compound & space group & case & functional & remark & isotropic ²⁹Si hyperfine coupling a [MHz] & axial ²⁹Si hyperfine coupling b (A∥ = a + 2b) [MHz] \\
\hline
4H-SiC & P6₃mc, hexagonal & vanadium-on-Si substitution paired with a P-on-Si substitution, 4H polytype, charge +1, spin 1/2, on the quasi-cubic site of Si and the quasi-cubic site of Si, about C1 symmetry, nucleus: Si with 4 C at 1.87 to 1.89 Å, 3.1 Å from the atom with the most spin & hybrid DFT (HSE06) & the isotropic part lacks core polarization & -25.1 & -1.99 \\
diamond cubic Si & Fd3̄m, cubic & S(Si)–Au(Si) center, charge 0, spin 1/2, about Cs symmetry, nucleus: Si with 4 Si at 2.36 to 2.37 Å, 5.91 Å from the atom with the most spin, mean of 2 alike & PBEsol on HSE06 geometries & the isotropic part lacks core polarization & -32.0 & -3.84 \\
β-Si₃N₄ & - & Ti(Si)–Si(N) center, charge +2, spin 3/2, on the N site with 3 Si at a mean 1.74 Å, about Cs symmetry, nucleus: Si with 4 N at 1.73 to 1.75 Å, 4.14 Å from the atom with the most spin, mean of 2 alike & r2SCAN on HSE06 geometries & the ground state is unsure; the isotropic part lacks core polarization & -7.10 & -0.54 \\